First-principles data

Ir4Pt [#87] by r²SCAN -> average Bader charge of Ir 0.04 e, average Bader charge of Pt -0.15 e
RbUOCl4 [#12] by r2SCAN+rVV10 -> average Bader charge of Rb 0.87 e, average Bader charge of U 2.67 e, average Bader charge of O -1.08 e, average Bader charge of Cl -0.62 e
UGeSe [I4/mmm] by r²SCAN -> average Bader charge of U 1.69 e, average Bader charge of Ge -0.60 e, average Bader charge of Se -1.10 e
YNi12 [#139] by r²SCAN -> average Bader charge of Y 1.77 e, average Bader charge of Ni -0.15 e
YSc6Hf2 [P-6m2] by r²SCAN -> average Bader charge of Sc 0.54 e, average Bader charge of Hf -1.36 e
La2IrIn8 [#123] by r²SCAN -> average Bader charge of La 1.24 e, average Bader charge of Ir -1.36 e, average Bader charge of In -0.14 e
orthorhombic Bi4Ti3O12 [#41] by r²SCAN -> average Bader charge of Bi 1.98 e, average Bader charge of Ti 2.31 e, average Bader charge of O -1.24 e
Zn2VWO6 [#14] by r2SCAN+U -> average Bader charge of Zn 1.36 e, average Bader charge of V 1.97 e, average Bader charge of W 2.88 e, average Bader charge of O -1.26 e
Y6AsTe2Se3 [#12] by r2SCAN+rVV10 -> average Bader charge of Y 1.67 e, average Bader charge of As -2.09 e, average Bader charge of Te -1.46 e, average Bader charge of Se -1.67 e
ordered YMg1.5Zn1.5 [#160] by r²SCAN -> average Bader charge of Y 1.35 e, average Bader charge of Mg 1.08 e, average Bader charge of Zn -1.98 e
Sr3Ni4Cu4 [I-43m] by r²SCAN -> average Bader charge of Sr 1.31 e, average Bader charge of Ni -0.42 e, average Bader charge of Cu -0.56 e
NaLi3MnH6 [#166] by r²SCAN -> average Bader charge of Na 0.86 e, average Bader charge of Li 0.87 e, average Bader charge of Mn 0.49 e, average Bader charge of H -0.66 e